## hydroxyl-covered (-111) face of monoclinic-phase HfO2 with 2.3 singly coordinated and 2.3 bridging OH species per nm², reaction Mo(CO)6 → Mo(CO)5* + CO, A = 1.31 nm², P = 10 Pa
transition-state theory on r2SCAN+rVV10 results
remark: not checked against measurements; with estimated vibrations
E_a,des of the gaseous product at 250 °C (Arrhenius): 0.61 eV
lg(A/s⁻¹), desorption of the gaseous product, T = 250 °C: 15.8
250 °C desorption rate constant of the gaseous product, as log10(k/s⁻¹): 9.9

## clean TiN(100), reaction C8H18O3P* + H2 → OctPO3H2 + H* at a full inhibitor layer of octylphosphonic acid (bound by OctPO3H2 → PC8H18O3* + ½ H2; 5.0 per nm²), A = 1.78 nm², P = 10 Pa
transition-state theory on rev-vdW-DF2//r2SCAN+rVV10 results
remark: r2SCAN+rVV10 missed its lab check on layers' densities and losses
E_a,des of the gaseous product at 250 °C (Arrhenius): 2.84 eV
250 °C desorption rate constant of the gaseous product, as log10(k/s⁻¹): -3.7

## F-terminated amorphous Al2O3 (7.2 F nm⁻²), reaction F* + Hf(MeCp)2Me(OMe) → OMe* + Hf(MeCp)2MeF (Hf(MeCp)2Me(OMe) = methoxo(methyl)bis(methylcyclopentadienyl)hafnium), A = 2.22 nm², P = 10 Pa
transition-state theory on HSE06-D3(BJ)//r2SCAN+rVV10 results
remark: not checked against measurements; one patch of a glass that a learned potential made; the slab has a lower form
E_a,des of the gaseous product at 250 °C (Arrhenius): 1.28 eV
250 °C desorption rate constant of the gaseous product, as log10(k/s⁻¹): 6.9

## amorphous MoO3 with an OH density of 4.1 nm⁻², as a model of native Mo oxide, reaction Ru(EtCp)2 → C14H17Ru* + H* (by C-H scission, and then H2O leaves to the gas; Ru(EtCp)2 = bis(ethylcyclopentadienyl)ruthenium) at a full inhibitor layer of 3-hexyne (bound by hexyne + H* → C6H11*; 2.7 per nm²), less one molecule per cell,, A = 1.46 nm², P = 10 Pa
transition-state theory on HSE06-D3(BJ)//r2SCAN+rVV10 results
remark: not checked against measurements; one patch of a glass that a learned potential made; with estimated vibrations
E_a,des of the gaseous product at 250 °C (Arrhenius): 0.64 eV
250 °C desorption rate constant of the gaseous product, as log10(k/s⁻¹): 6.4